Calculated properties

CoPtSi2 (Pmc21), (010) surface, 5.9 Å film by r2SCAN → surface energy γ 2.25 J/m²
cadmium manganese sulfide CdMnS2 (#160), (11-20)-oriented surface, 8.2 Å film by PBEsol (remark: not the ground state; doubtful: it includes the strain energy of another functional's geometry) → surface energy γ 0.46 J/m²
lithium copper sulfide LiCuS (#194), (11-20)-oriented surface, 3.9 Å film by r2SCAN+D3(BJ) → surface energy γ 0.77 J/m²
copper silver bromide CuAgBr2 (#160), (11-20)-oriented surface, 8.1 Å film by PBE+D3(BJ) (remark: doubtful: it includes the strain energy of another functional's geometry) → surface energy γ 0.19 J/m²
ordered Hg0.5Zn0.5Te(11-20) (#160), 6.7 Å film by PBEsol → surface energy γ 0.24 J/m²
Ga2InPAs2(100) (#44), 6.1 Å film by PET-OMAD-S (machine-learned potential) → surface energy γ 0.69 J/m²
TiSiO4(110) (#44), 9.7 Å film by LAK (remark: doubtful: it includes the strain energy of another functional's geometry) → surface energy γ 1.43 J/m²
aluminum tantalum oxide AlTaO4 (#60), (010)-oriented surface, 16.9 Å film by PBE (remark: doubtful: it includes the strain energy of another functional's geometry) → surface energy γ 1.37 J/m²
face-centered cubic Au(001), 12.4 Å film by revPBE+D3(BJ) → surface energy γ 1.96 J/m²; vs observed: Au (Fm-3m): mean surface energy 1.41 J/m² (near melting point)
niningerite (MgS), (001)-oriented surface, 7.8 Å film by r2SCAN+rVV10 (remark: doubtful: it includes the strain energy of another functional's geometry) → surface energy γ 0.66 J/m²
zirconium silicide ZrSi2 (#70), (001)-oriented surface, 4.5 Å film by PBE (remark: doubtful: it includes the strain energy of another functional's geometry) → surface energy γ 1.65 J/m²
BPC2(110) (#17), 8.6 Å film by PBEsol → surface energy γ 2.08 J/m²
ordered Mg0.6Zn0.4O(100) (#12), 12.9 Å film by PBE+U (remark: doubtful: it includes the strain energy of another functional's geometry) → surface energy γ 2.55 J/m²
B1 SiC(001), 12.2 Å film by PBE → surface energy γ 1.29 J/m²; vs observed: SiC (hexagonal, P63mc): mean surface energy 3 J/m²
Bi2O2Te (I4/mmm), (101) surface, 11.4 Å film by PBEsol → surface energy γ 0.52 J/m²
tungsten molybdenum carbide WMoC (#160), (11-20)-oriented surface, 6.0 Å film by optB88-vdW (remark: doubtful: it includes the strain energy of another functional's geometry) → surface energy γ 3.45 J/m²
CSi7 (P3m1), (11-20) surface, 7.3 Å film by PET-MAD-S 1.6 (machine-learned potential) → surface energy γ 1.02 J/m²
indium antimonide InSb (#44), (100)-oriented surface, 14.0 Å film by PBE (remark: doubtful: it includes the strain energy of another functional's geometry) → surface energy γ 0.31 J/m²
hexagonal close-packed Ru(11-20), 4.1 Å film by PBE → surface energy γ 3.13 J/m²
potassium magnesium antimonide KMgSb (#186), (10-10)-oriented surface, 4.2 Å film by MACE-MPA-0 (machine-learned potential) → surface energy γ 0.43 J/m²
ordered Hf0.5Ti0.5Si2(001) (#12), 7.2 Å film by PET-MAD-S 1.6 (machine-learned potential) → surface energy γ 1.88 J/m²
cubic TiC(110), 19.9 Å film by PET-OMat-S (machine-learned potential) → surface energy γ 3.35 J/m²; vs observed: TiC (Fm-3m): mean surface energy 1.19 J/m² (polycrystal)
yttrium silver fluoride YAgF4 (#166), (11-20)-oriented surface, 6.0 Å film by LDA (remark: doubtful: it includes the strain energy of another functional's geometry) → surface energy γ 0.77 J/m²
CoNiGeSi (P21/m), (010) surface, 4.9 Å film by MACE-MPA-0 (machine-learned potential) → surface energy γ 1.69 J/m²